{"compound": "Sc2AsPO8", "space_group": "I-4m2, no. 119", "method": "MACE-MPA-0 (machine-learned potential)", "Voigt–Reuss–Hill shear modulus [GPa]": 64.44, "aggregate Young's modulus Y (VRH) [GPa]": 167.8, "maximum phonon frequency at Γ (simulation cell) [cm^-1]": 998.9, "enthalpy of mixing ΔH_mix from the I41/amd end members ScPO4 and ScAsO4 [meV per atom]": 1.532, "Poisson's ratio (Hill)": 0.302, "aggregate compressional wave velocity VP [km s⁻¹]": 7.640}
{"compound": "CuAu-ordered InAgSe2", "space_group": "P-4m2, no. 115", "method": "DFT (r2SCAN)", "Voigt–Reuss–Hill shear modulus [GPa]": 13.71, "aggregate Young's modulus Y (VRH) [GPa]": 37.79, "elastic stiffness coefficient c11 [GPa]": 77.28, "elastic stiffness coefficient c12 [GPa]": 31.01, "elastic stiffness coefficient c13 [GPa]": 45.42, "elastic stiffness coefficient c33 [GPa]": 65.78}
{"compound": "Cd2SeS", "space_group": "P-4m2, no. 115", "method": "Stillinger-Weber (force field)", "Voigt–Reuss–Hill shear modulus [GPa]": 35.94, "aggregate Young's modulus Y (VRH) [GPa]": 89.15, "enthalpy of mixing ΔH_mix from the F-43m end members CdS and CdSe [meV per atom]": 5.056}
{"compound": "IrRhO4", "space_group": "Cmmm, no. 65", "method": "SevenNet-0 (machine-learned potential)", "Voigt–Reuss–Hill shear modulus [GPa]": 73.05, "aggregate Young's modulus Y (VRH) [GPa]": 199.6}
{"compound": "PbCsBr2Cl", "space_group": "P4/mmm, no. 123", "method": "PET-OMat-S+D3(BJ) (machine-learned potential)", "Voigt–Reuss–Hill shear modulus [GPa]": 9.22, "aggregate Young's modulus Y (VRH) [GPa]": 24.22, "maximum phonon frequency at Γ (simulation cell) [cm^-1]": 129.9}
{"compound": "Al3PAs2", "space_group": "P3m1", "method": "PET-OMat-S (machine-learned potential)", "Voigt–Reuss–Hill shear modulus [GPa]": 41.65, "aggregate Young's modulus Y (VRH) [GPa]": 104.7, "elastic stiffness coefficient c11 [GPa]": 134.6, "elastic stiffness coefficient c12 [GPa]": 44.45, "elastic stiffness coefficient c13 [GPa]": 35.79, "elastic stiffness coefficient c33 [GPa]": 144.7}
{"compound": "GaAlSb2", "space_group": "P3m1, no. 156", "method": "DFT (PBEsol)", "Voigt–Reuss–Hill shear modulus [GPa]": 29.17, "aggregate Young's modulus Y (VRH) [GPa]": 73.87, "elastic stiffness coefficient c11 [GPa]": 96.09, "elastic stiffness coefficient c12 [GPa]": 34.89, "elastic stiffness coefficient c13 [GPa]": 25.10, "elastic stiffness coefficient c33 [GPa]": 112.1}
{"compound": "Co4SiV", "space_group": "Pmc21, no. 26", "method": "PET-OMat-S (machine-learned potential)", "Voigt–Reuss–Hill shear modulus [GPa]": 91.52, "aggregate Young's modulus Y (VRH) [GPa]": 240.7, "maximum phonon frequency at Γ (simulation cell) [cm^-1]": 389.1, "Poisson's ratio (Hill)": 0.315, "aggregate compressional wave velocity VP [km s⁻¹]": 6.512, "polycrystalline shear wave velocity [km s⁻¹]": 3.385}
{"compound": "SnSi3Ge4", "space_group": "P-43m, no. 215", "method": "PET-OMat-S (machine-learned potential)", "Voigt–Reuss–Hill shear modulus [GPa]": 43.67, "aggregate Young's modulus Y (VRH) [GPa]": 106.4, "enthalpy of mixing ΔH_mix from the F-43m end members SiGe and SnGe [meV per atom]": 39.66, "Poisson's ratio (Hill)": 0.219, "empirically estimated Vickers hardness [GPa]": 6.594, "aggregate compressional wave velocity VP [km s⁻¹]": 5.301}
{"compound": "zinc-blende SiGe", "method": "PET-OMAD-S (machine-learned potential)", "Voigt–Reuss–Hill shear modulus [GPa]": 46.46, "aggregate Young's modulus Y (VRH) [GPa]": 116.0, "alloy formation energy referenced to the Fd-3m phases of silicon and germanium [meV per atom]": 11.05, "Poisson's ratio (Hill)": 0.248, "aggregate compressional wave velocity VP [km s⁻¹]": 5.928, "polycrystalline shear wave velocity [km s⁻¹]": 3.432}
{"compound": "Ag2KCsO2", "space_group": "Immm, no. 71", "method": "MACE-MPA-0 (machine-learned potential)", "Voigt–Reuss–Hill shear modulus [GPa]": 9.44, "aggregate Young's modulus Y (VRH) [GPa]": 25.05, "maximum phonon frequency at Γ (simulation cell) [cm^-1]": 474.9, "enthalpy of mixing ΔH_mix from the I4/mmm end members CsAgO and KAgO [meV per atom]": 16.72}
{"compound": "PdPtSi", "space_group": "I-4m2, no. 119", "method": "MACE-MPA-0 (machine-learned potential)", "remark": "doubtful", "Voigt–Reuss–Hill shear modulus [GPa]": 48.81, "aggregate Young's modulus Y (VRH) [GPa]": 133.3, "elastic stiffness coefficient c11 [GPa]": 234.1, "elastic stiffness coefficient c12 [GPa]": 130.7, "elastic stiffness coefficient c44 [GPa]": 46.96, "Poisson's ratio (Hill)": 0.365}